a-Al<sub>2</sub>O<sub>3</sub> functionalized with OH at 7.2 groups/nm², Al atom (bonded to 3 N, and to O of the surface) of intact adsorbed Al(NMe2)3, surface coverage 0.90 nm⁻² | r²SCAN on r²SCAN+rVV10 geometries (remark: one small patch, and a learned potential made the glass; the surface is metastable, as it has a lower form; at best metastable, as a reacted form is lower; a bond of the surface opens) | Bader charge on Al in the ground state: 2.42 e | Al Bader charge (core-hole state, incl. hole charge): 2.73 e | adsorbate Bader electron gain in the core-hole state (overstates charge transfer): 0.17
AlN(10-10), with one F on each top Al and one H on each top N, surface Al atom (bonded to 4 N; 2.4 Å below the surface's top heavy atom; one of 6 alike) | r²SCAN on r²SCAN+rVV10 geometries | Bader charge on Al in the ground state: 2.41 e | Al Bader charge (core-hole state, incl. hole charge): 2.72 e
bare RuAl(110), surface Al atom (bonded to 6 Ru and 2 Al, and to W of the adsorbate; 0.3 Å below the adsorbate-free surface's top heavy atom) beside intact adsorbed WCl5, coverage 1.00 per nm² | r²SCAN on r²SCAN+rVV10 geometries (remark: at best metastable, as a reacted form is lower; may include a change of magnetic state) | Al Bader charge (core-hole state, incl. hole charge): 0.22 e
individual Al atom on a free-standing graphene membrane with one C vacancy, its 3 undercoordinated neighbours replaced by N, adatom at its binding site | r²SCAN+rVV10 | Bader partial charge of aluminum: 1.74 e | m<sub>Hirshfeld</sub>(Al): 0.75 μB | total magnetic moment: 0.98 μB | minimum Al–N distance: 1.84 Å
bare Al(111), surface Al atom (bonded to 6 Al, and to N of the adsorbate; 0.4 Å above the adsorbate-free surface's top heavy atom) beside intact adsorbed pyridine, coverage 0.91 per nm² | r²SCAN on r²SCAN+rVV10 geometries | Bader charge on Al in the ground state: 0.60 e | Al Bader charge (core-hole state, incl. hole charge): -0.60 e
pristine NiAl (110) facet, surface Al atom (bonded to 6 Ni and 4 Al, and to Cl of the adsorbate; level with the adsorbate-free surface's top heavy atom; one of 4 alike) beside reacted Cl2 (split into 2 × Cl (on Al and Ni)), surface coverage 1.08 nm⁻² | r²SCAN on r²SCAN+rVV10 geometries (remark: other products may be lower) | Bader charge on Al in the ground state: 1.64 e | Al Bader charge (core-hole state, incl. hole charge): 0.12 e | spread of the Al 2p3/2 initial-state shifts across like atoms (highest minus lowest): 0.14 eV